Calculated properties

r2SCAN predicts that hexagonal magnesium zinc oxide MgZnO₂ (space group P6₃mc, no. 186) (at 3 GPa) has a cell volume per atom of 11.6 Å³/atom. HSE06 predicts that monoclinic rubidium lanthanum bismuth sulfide Rb₂LaBiS₄ (space group P2/m, no. 10) has a cell volume per atom of 29.7 Å³/atom. r2SCAN predicts that monoclinic ZnGe₄O₉ (space group C2, no. 5) has a cell volume per atom of 11.5 Å³/atom. PBEsol predicts that orthorhombic Sc₅SbBi₄ (space group Immm, no. 71) has a cell volume per atom of 25.8 Å³/atom. SCAN gives tetragonal Mg-Cu-Ga compound MgCu₂Ga (space group P4/mmm, no. 123) (remark: doubtful: it relaxed to a cell whose proportions differ from the given one's by over 8%) a cell volume per atom of 13.6 Å³/atom. PBEsol predicts that Ca2CdTe2S (space group Immm) has a cell volume per atom of 27.4 Å³/atom. r2SCAN+rVV10 predicts that rhombohedral GeBi₂SeTe₃ (space group R3m, no. 160) (biaxially strained by +2.4% in the (112̄0) plane) has a cell volume per atom of 32.3 Å³/atom. PBEsol predicts that tetragonal Hf-Ru-Cu compound Hf₃Ru₂Cu (space group P4/mmm, no. 123) has a cell volume per atom of 16.5 Å³/atom.